According to r²SCAN+rVV10, (benzene)(1,3-cyclohexadiene)ruthenium adsorbed on a full inhibitor layer of butanethiol (bound by BuSH → C4H9S* + ½ H2; 5.7 per nm²), less one molecule per cell, on clean ruthenium (0001) surface (1.57 nm² cell) (remark: not checked against measurements) has a non-dissociative adsorption energy (negative if bound) of -0.66 eV.
At the r²SCAN+rVV10//rev-vdW-DF2 level, the Al(C2H5)2* + RhCl(CO)2* → Al(C2H5)2Cl* + Rh(CO)2* step on the (110) surface of RhAl with mixed Al/Rh termination (remark: this method puts whole depositions too far uphill) shows a reaction energy with each species adsorbed separately of -0.75 eV.
At the DD-PBE0 on HSE06 geometries level, Ru at an interstitial site in diamond cubic Si in Fd-3m (charge 0, spin 1, about Td symmetry, nucleus: Ru with 10 Si at 2.43 to 2.74 Å, part of the defect and with the most spin) (remark: transition-metal guests' couplings missed their lab check; the orbital term is left out, and may be large) shows an A_iso(¹⁰¹Ru) of 38.2 MHz and a ¹⁰¹Ru anisotropic hyperfine constant b (A∥ = a + 2b) of 0.00 MHz.
According to HSE06 on r²SCAN geometries, an In atom (neighbours O at 2.09, 2.12, 2.14, 2.25, 2.31 and 2.40 Å; nearest metal Zn at 2.99 Å; 2.75 Å from the defect) at interstitial H (charge 0; as H on metal; nearest metals Zn at 1.7 Å, Zn at 1.9 Å, In at 2.7 Å, Ga at 2.9 Å and Ga at 3.1 Å) in non-crystalline InGaZnO4 formed by cooling at 270 kelvin per picosecond (remark: a learned potential made the glass; the structure isn't a minimum in HSE06; this method's Ga and In couplings were 30 to 70% too small in two measured radicals; the isotropic part lacks core polarization; this form is never the stable one in HSE06) has a ¹¹⁵In isotropic hyperfine coupling constant of -59.9 MHz, a ¹¹⁵In hyperfine coupling tensor principal component (smallest in magnitude) of -58.2 MHz, an intermediate-magnitude principal value of the ¹¹⁵In hyperfine tensor of -60.3 MHz and a principal value of A(¹¹⁵In) with the largest magnitude of -61.1 MHz.
According to transition-state theory on r²SCAN+rVV10 with RPBE's prefactor, a single Ru adatom at a B step (with a triangular microfacet) of fcc Co(111) (remark: this method missed its lab check on barriers; only a scale, as the barrier is under 3 kT) has an adatom jump rate per path on the terrace at 25 °C of 2.1e+11 s⁻¹, an adatom jump rate per path on the terrace at 100 °C of 3.3e+11 s⁻¹, an adatom jump rate per path on the terrace at 250 °C of 5.6e+11 s⁻¹ and an adatom jump rate per path on the terrace at 400 °C of 7.4e+11 s⁻¹.
According to transition-state theory on ωB97M-V//r²SCAN+rVV10, the reaction O-H* + PH3 → O-PH2* + H2 on OH-terminated amorphous Al2O3 (7.2 OH nm⁻²) (1.11 nm² cell, gas at 10 Pa) (remark: not checked against measurements; one patch of a glass that a learned potential made; other bonds change too; the slab has a lower form) has a log10 of the desorption rate constant of the gaseous product in s⁻¹ at 250 °C of 12.7.
At the r²SCAN-D4//ωB97X-D3(BJ) level, gaseous RhCp(CO)(N2) (name: carbonyl(cyclopentadienyl)(dinitrogen)rhodium) (remark: not checked against measurements) shows an ionisation energy (vertical) of 7.25 eV, an adiabatic ionization potential of 7.13 eV, an adiabatic EA (anion relaxes to weakly associated fragments) of 0.41 eV and an E(neutral) − E(anion) at the optimised anion geometry (weakly bound fragments) of 1.82 eV.
According to DFT-r2SCAN, interstitial H atom in the vicinity of the a-HfO2/a-In3GaZn2O8 interface (0.1 Å into the amorphous HfO2 from interface 2, bonded to 1 O at charge +1, bonded to 1 Hf + 1 In at charge -1, Fermi level at the VBM of amorphous In3GaZn2O8, against H2 molecules) (remark: one site in one model; not checked against measurements) has a defect formation energy in charge state +1 of -1.92 eV and a defect formation energy in charge state 0 of 2.40 eV.
At the optB88-vdW//r²SCAN+rVV10 level, HfCl4 adsorbed on a full inhibitor layer of butanal (bound by butanal + H* → C4H9O*; 3.0 per nm²) on hydroxylated (-111) surface of monoclinic ZrO2, with 4.5 bridging OH groups per nm² (1.33 nm² cell) (remark: not checked against measurements) shows a non-dissociative adsorption energy (negative if bound) of -1.40 eV.
At the LAK + Boltzmann transport with a constant relaxation time level, La3Cu4P4O2 in I4/mmm (r2SCAN structure) (remark: the same calculation in r2SCAN missed its lab check on Hall coefficients for a constant mean free path; a component's sign depends on the scattering that is assumed; may not be converged; so anisotropic that a polycrystal's value can lie far from the mean) shows a 295 K ordinary Hall coeff. (low field, B along a, − for electrons, + for holes) of 6.01 ×10⁻¹⁰ m³/C, a low-field ordinary RH (295 K, H ∥ c) of -1.21 ×10⁻¹⁰ m³/C and an orientationally averaged weak-field ordinary Hall coefficient at 295 K of 3.61 ×10⁻¹⁰ m³/C.
According to transition-state theory on r²SCAN-D4//PBE0-D3(BJ), the gas-phase reaction Si(NMe2)(OMe)3 → SiH(OMe)3 + MeN=CH2 (remark: not checked against measurements; a structure keeps a stray imaginary mode) has a log10 of the high-pressure-limit rate constant in s⁻¹ at 200 °C of -22.0, a log10 of the high-pressure-limit rate constant in s⁻¹ at 300 °C of -15.9 and a log10 of the high-pressure-limit rate constant in s⁻¹ at 400 °C of -11.6.
At the PBE0-D3(BJ)//ωB97X-D3(BJ) level, the gas-phase dissociative electron attachment e⁻ + Mo(EtCp)(CO)2(NO) → Mo(CO)2(NO) + EtCp⁻ (remark: not checked against measurements; the double hybrid and the other functionals disagree) shows a minimum energy thermochemically required for the reaction at 0 K of 3.32 eV.